First-principles data

[PBEsol on r2SCAN geometries] amorphous Al2O3 between TaN(001) electrodes with 4.8 more O per nm², interstitial O (3.3 Å into the electrode from the electrode's outer plane; nearest its centre are O at 0.0 Å, Ta at 2.0 Å and Ta at 2.0 Å) in a stack (remark: atoms' shifts narrowly missed their lab check; one small model of the interface; the stack has a lower, rebuilt form; includes a wider rearrangement of the stack): defect-induced Ta 4f core-level binding energy shift (initial-state approximation, mean of 2 atoms at 2.0 Å from the defect centre, lower-valued of 2 groups there) = -0.06 eV, defect-induced initial-state Ta 4f binding-energy shift averaged over 2 atoms 2.0 Å from the defect center (higher-valued of 2 site types at that distance) = 0.05 eV, initial-state N 1s binding-energy shift caused by the defect (mean over 2 atoms 2.3 Å from the defect's centre, the 3rd highest in value of 3 sorts there) = -1.04 eV, initial-state N 1s core-electron binding energy shift (ΔCEBE) induced by the defect on one atom lying 2.3 Å from its centre, the 2nd of 3 classes at that radius from highest to lowest value = -0.88 eV, defect-induced N 1s BE shift without final-state effects (one atom 2.3 Å from the defect center, maximum signed value of the 3 site types there) = -0.66 eV, initial-state Ta 4f XPS shift produced by the defect at a single atomic site 3.3 Å from its center = 0.08 eV